Computed values

1. SnPt2S4Se2 (P3m1): HSE06+D3(BJ) elastic stiffness c33 39.51 GPa, elastic stiffness c44 25.93 GPa, Poisson's ratio (Voigt–Reuss–Hill average) 0.231
2. rhombohedral Al5P4Sb (R3m, rhombohedral): DFT-PBEsol elastic stiffness c33 151.6 GPa, elastic stiffness c44 34.37 GPa, Poisson's ratio (Voigt–Reuss–Hill average) 0.287, Vickers hardness (empirical model) 5.750 GPa, vL (polycrystal) 6.655 km/s, shear sound speed (polycrystalline) 3.640 km/s
3. SiGe4C (P3m1): DFT-HSE06 elastic stiffness c33 227.5 GPa, elastic stiffness c44 60.53 GPa, Poisson's ratio (Voigt–Reuss–Hill average) 0.227, Vickers hardness (empirical model) 9.383 GPa, vL (polycrystal) 5.996 km/s, shear sound speed (polycrystalline) 3.563 km/s
4. Cs2SrS2O8 (R-3m): DFT-PBEsol elastic stiffness c33 32.98 GPa, elastic stiffness c44 20.07 GPa, Poisson's ratio (Voigt–Reuss–Hill average) 0.362, vL (polycrystal) 3.096 km/s, shear sound speed (polycrystalline) 1.440 km/s, elastic Debye temperature θD 190.2 K
5. tetragonal AuCu2SiS4 (I-42m, tetragonal): DFT-PBEsol elastic stiffness c33 110.6 GPa, elastic stiffness c44 35.95 GPa, Poisson's ratio (Voigt–Reuss–Hill average) 0.365, vL (polycrystal) 4.853 km/s, shear sound speed (polycrystalline) 2.234 km/s, elastic Debye temperature θD 285.5 K
6. tetragonal Zr2PtSi2 (P4/mbm, tetragonal): DFT-PBEsol elastic stiffness c33 236.2 GPa, elastic stiffness c44 121.7 GPa, Poisson's ratio (Voigt–Reuss–Hill average) 0.274, vL (polycrystal) 5.905 km/s, shear sound speed (polycrystalline) 3.294 km/s, elastic Debye temperature θD 428.8 K
7. InPO4 (I-4): DFT-PBEsol elastic stiffness c33 25.35 GPa, elastic stiffness c44 9.28 GPa, Poisson's ratio (Voigt–Reuss–Hill average) 0.292, vL (polycrystal) 2.933 km/s, shear sound speed (polycrystalline) 1.591 km/s, elastic Debye temperature θD 204.7 K
8. rhombohedral lithium indium sulfide (R-3m, rhombohedral): PBEsol+D3 elastic stiffness c33 88.43 GPa, elastic stiffness c44 38.75 GPa, Poisson's ratio (Voigt–Reuss–Hill average) 0.209, vL (polycrystal) 5.179 km/s, shear sound speed (polycrystalline) 3.141 km/s, elastic Debye temperature θD 393.6 K